We ran revPBE on the (001) surface of rock-salt ZrN (Fm-3m) (4.6 Å film) (remark: doubtful: it includes the strain energy of another functional's geometry) and found that its E_surf is 1.17 J m-2. We ran PBEsol on F(C) in a sheet of C (substituted fraction x = 1/32) and found that its work function Φ is 4.87 eV. When Al2S3(10-10) (R-3c) (7.0 Å thick layer) is calculated with LDA, the conduction band minimum below the vacuum level is 4.10 eV. When MgSiAsP (I212121) is calculated with r²SCAN+rVV10, the ΔH_f is -0.46 eV atom⁻¹. When W substituting for Nb in HfNbCN (R3m) (1 in 7) is calculated with PBE, the electronic density of states near the Fermi level (within about 0.4 eV) is 0.320 states/eV per atom. When Ta(Nb) in TiNbC2 (R-3m) (substituted fraction x = 1/7) is calculated with PBEsol, the lattice parameter a is 3.097 Å, the c is 15.12 Å, the average distance from the dopant site to its 6 nearest neighbors is 2.198 Å and the ΔV/V (per-atom volumes) is -0.011 %. When a neutral O vacancy (next to 3 Sn) in SnGeO4 (Pmn21) (24-atom cell, from the pure elements) is calculated with MACE-MPA-0+D3(BJ) (machine-learned potential), the ΔE_f is 4.37 eV. We ran WC on YZrCo6B4 (P6/mmm) and found that its electronic density of states near the Fermi level (within about 0.4 eV) is 0.554 states/eV per atom.